First-principles data

Formula; System; Theory; Remark; Result
initially bare tetragonal SrTiO3(001), SrO-ended, after replacing 2.5 O per nm² by 2 Cl each; 1.21 nm² cell; r2SCAN+rVV10; a rebuilt layer, which a real surface needn't reach; "mean net atomic charge (Bader) before modification, surface Sr that gains 2 added Cl neighbours 1.61 e; average Bader charge on surface Sr atoms with 2 added Cl, after surface modification 1.62 e; mean Sr–O back-bond length before modification, for back bonds that stay intact, surface Sr bonded to 2 of the added Cl 2.662 angstrom; mean d(Sr–O) of intact back bonds, post-modification, surface Sr with 2 added Cl 2.669 angstrom"
O/H-Ge(111) (one H atop every surface Ge, 0.8 O per nm²); surface area of 1.25 nm² per cell; r2SCAN+rVV10; -; "mean net atomic charge (Bader) before modification, surface Ge that gains 1 added O neighbours 0.31 e; average Bader charge on surface Ge atoms with 1 added O, after surface modification 0.65 e; mean interatomic distance, prior to modification, along the Ge–Ge back bonds that stay intact, for surface Ge binding 1 added O 2.438 angstrom; mean Ge–Ge back-bond length after modification, intact back bonds of surface Ge bonded to 1 added O 2.442 angstrom"
GaN(10-10), with one F on each top Ga and one H on each top N, after replacing 4.1 N per nm² by 3 F each; 0.99 nm² cell; r2SCAN+rVV10; -; "Bader charge before modification (mean), lifted surface Ga bonded to 2 added F 1.80 e; post-modification mean Bader charge, lifted surface Ga bonded to 2 added F 2.06 e; average length on the unmodified surface of the back bonds to N that stay intact, for surface Ga later lifted and bonded to 2 added F 1.939 angstrom; mean d(Ga–N) of intact back bonds after modification (lifted surface Ga bearing 2 added F) 1.968 angstrom"
initially bare Si-Co-Si-trilayer-terminated CoSi₂(111) after adsorption of 3.6 Cl per nm²; surface area of 1.10 nm² per cell; r2SCAN+rVV10; -; "mean net atomic charge (Bader) before modification, surface Si that gains 1 added Cl neighbours 0.41 e; average Bader charge on surface Si atoms with 1 added Cl, after surface modification 1.00 e; mean Si–Co back-bond length before modification, for back bonds that stay intact, surface Si bonded to 1 of the added Cl 2.264 angstrom; mean d(Si–Co) of intact back bonds, post-modification, surface Si with 1 added Cl 2.353 angstrom"